- one Mn adatom at the A step of Ir(111), the step with a square microfacet: transition-state theory on RPBE with r2SCAN+rVV10's prefactor (remark: the same calculation in r2SCAN+rVV10 missed its lab check on barriers) step-down hop rate per path at 25 °C 1.5e+08 s⁻¹, step-down hop rate per path at 100 °C 1.1e+09 s⁻¹, step-down hop rate per path at 250 °C 9.9e+09 s⁻¹, step-down hop rate per path at 400 °C 3.4e+10 s⁻¹
- amorphous mixed oxide of indium, gallium and zinc in the atomic proportions 2:1:1, In atom (bonded to 6 O; 3.36 Å from the defect) at an O vacancy holding one H (charge -1; as H on metal; the missing O was bonded to 2 In and 1 Ga; nearest metals In at 2.0 Å, In at 2.1 Å, Ga at 2.1 Å, Zn at 2.7 Å and Zn at 3.2 Å): r2SCAN (remark: such values missed their lab check, which had only other elements; a learned potential made the glass; it may ionize in a larger cell; metals trap two of the electrons, and in HSE06 such forms are almost never as stable as charge +1) ¹¹⁵In C_Q -259 MHz, quadrupolar asymmetry parameter η_Q 0.14
- OH-terminated α-cristobalite SiO2(101) with 4.9 OH nm⁻² as single silanols, reaction O-H* + InEt3 → O-InEt2* + C2H6 (first ligand exchange), 1.63 nm² supercell: transition-state theory on rev-vdW-DF2//r2SCAN+rVV10 (remark: r2SCAN+rVV10 missed its lab check on barriers) log10 k for the surface reaction of the adsorbed reactant (k in s⁻¹, 100 °C) 7.8, log10 k for the surface reaction of the adsorbed reactant (k in s⁻¹, 200 °C) 8.8, log10 k for the surface reaction of the adsorbed reactant (k in s⁻¹, 300 °C) 9.4, log10 k for the surface reaction of the adsorbed reactant (k in s⁻¹, 400 °C) 9.9
- tetragonal tungsten disilicide (space group I4/mmm, no. 139), sulfur interstitial, H2S/H2 atmosphere at 1 bar per gas, in the absence of compound formation: r2SCAN (remark: not checked against measurements) log₁₀ solubility of S (S/host atomic ratio) at 100 °C -102.6, log₁₀ solubility of S (S/host atomic ratio) at 400 °C -58.2, log₁₀ solubility of S (S/host atomic ratio) at 800 °C -37.5